At the r2SCAN level, K2Nb6P3S6 (P-62m) shows a ΔE_f of -1.3 eV per atom.
At the RPBE level, the (010) surface of monoclinic BiRh₂Te₃ (bismuth rhodium telluride) (Pc, No. 7) (remark: on (010), nearest to Rh) shows a RPBE dissociative adsorption energy of CH₄ (adjacent fragments) of 1.73 eV.
At the r2SCAN level, trigonal Ba₆PdGe₁₄Si₉O₅₄ (P3, No. 143) shows a V/N of 14 Å³/atom.
According to r2SCAN, tetragonal intermetallic Pt₄CuBe₂ (I4/mmm, No. 139) has a compression modulus of 228 GPa.
According to r2SCAN, tetragonal ThCoGeN (P4/nmm, No. 129) (elements: metals) (remark: another defect is cheaper) has a lowest formation energy of an A_B + B_A antisite defect pair of 2.56 eV.
At the r2SCAN+rVV10 level, the (001) surface of monoclinic NaAlP₂S₆ (C2, No. 5) shows an E_vac − E_VBM of 6.8 eV.
According to r2SCAN, orthorhombic LiNiN (lithium nickel nitride) (Pmc2₁, No. 26) has a magnetic moment of 0.0 μ_B/atom.
According to RPBE, the (111) surface of YPd6O8 (Fm-3m) (slab: large) has an energy of adsorption of NH₃ (GGA-RPBE) of -0.75 eV.
According to r2SCAN+rVV10, hexagonal Ca₃Sc₈In₃S₁₆ (calcium scandium indium sulfide) (P6₃/mmc, No. 194) has a ΔE_f of -2.0 eV per atom.
According to r2SCAN, the (001) surface of tetragonal Ba₄Hf₂TaO₁₀ (barium hafnium tantalum oxide) (I4/mmm, No. 139) has a surface formation energy of 0.5 J m-2.
According to r2SCAN, LaWO4 (Cmc21) (remark: the magnetic order is undecided) has a maximum atomic magnetic moment μ_max of 0.08 μB, a J_s of 0.03 T, a spin polarization ratio at the Fermi energy (absolute value) of 2 % and a lowest energy among non-FM spin configurations, referenced to FM of -2 meV per magnetic atom.
At the r2SCAN level, trigonal Zr₁₆Co₂As₁₇ (zirconium cobalt arsenide) (P-3m1, No. 164) shows a crystal density of 6.75 g/cm3, a formation energy with respect to competing phases of 48 meV atom⁻¹, a cohesion energy of 5.45 eV per atom and an electronic DOS g(E_F) of 0.31 per eV per atom.
According to HSE06, Re6GaAs13 (R3m) has a calculated direct gap E_g^dir of 1.32 eV and a calculated electronic band gap E_g with SOC included of 1.29 eV.
According to r2SCAN+rVV10, the (111) surface of half-Heusler ZrRuTe (remark: may be polar) has a surface formation energy of 1.8 J m-2.
According to r2SCAN+rVV10, the (111) surface of orthorhombic Li₂InBS₃ (Pnma, No. 62) (remark: perhaps lowered by a distortion) has a surface formation energy of 0.3 J m-2.
At the r2SCAN+rVV10 level, Na3AlTe3 (P21/c) shows a crystal density of 3.72 g/cm3, a formation energy with respect to competing phases of -20 meV atom⁻¹ and a cohesion energy of 3.05 eV per atom.
According to r2SCAN, orthorhombic intermetallic SrCoAl₂ (Cmcm, No. 63) has a crystal density of 3.98 g/cm3, a formation energy with respect to competing phases of 162 meV atom⁻¹, a cohesion energy of 3.66 eV per atom and an electronic DOS g(E_F) of 0.49 per eV per atom.
At the r2SCAN level, cubic Mg₇VO₈ (magnesium vanadium oxide) (Fm-3m, No. 225) shows a magnetic moment of 0.0 μ_B/atom.
According to r2SCAN, monoclinic intermetallic CuAl (P2/m, No. 10) has a magnetic moment of 0.0 μ_B/atom.
According to HSE06+D3, hexagonal Mg₃RuI₈ (magnesium ruthenium iodide) (P6₃mc, No. 186) has a ΔE_f of -1.0 eV per atom.
According to the study of doping limits (r2SCAN, against HSE06's band edges), CaFe2O4-type SrIn₂O₄ has a Fermi-level limit for hole doping, measured upward from the top of the valence band of 0.86 eV and an n-type pinning energy below the CBM of -0.51 eV.
At the r2SCAN level, Mg2GaO2(BO3) (Pbam) shows a crystal density of 4.14 g/cm3 and a cohesion energy of 5.66 eV per atom.
According to HSE06, tetragonal SrSO₄ (I4₁/amd, No. 141) has a ΔE_f of -2.3 eV per atom. As measured, SrSO4 (Pnma) has a formation enthalpy of -1453.1 kJ/mol (298 K).
According to r2SCAN, the (0001) surface of rhombohedral TlRhGeS₄ (R-3, No. 148) has a surface formation energy of 0.1 J m-2.
According to HSE06, orthorhombic Mg₂HfS₄ (magnesium hafnium sulfide) (Cmmm, No. 65) has a calculated direct gap E_g^dir of 2.43 eV and a calculated electronic band gap E_g with SOC included of 2.37 eV.
According to r2SCAN, monoclinic Ba₃La₉O₁₅N (Pm, No. 6) has a V/N of 18 Å³/atom.
At the HSE06 level, triclinic Nd₂Si₂O₇ (P-1, No. 2) (remark: 4f levels left out) shows a calculated energy gap of 6.6 eV.
According to r2SCAN, cubic Ti₂CN (Fd-3m, No. 227) has a crystal density of 5.16 g/cm3, a formation energy with respect to competing phases of 7 meV atom⁻¹, a cohesion energy of 6.94 eV per atom and an electronic DOS g(E_F) of 0.32 per eV per atom.
At the r2SCAN+rVV10 level, the (101) surface of monoclinic CsTeO₃F (P2₁/c, No. 14) shows a surface formation energy of 0.2 J m-2.
At the r2SCAN level, the (100) surface of Rh5IrSe8 (P2) shows a surface formation energy of 0.6 J m-2.
At the r2SCAN level, La3MnSi5 (Imma) shows a ΔE_f of -0.7 eV per atom.
At the r2SCAN level, cubic Ti₃VC₃N (I4₁32, No. 214) shows a magnetic moment of 0.0 μ_B/atom.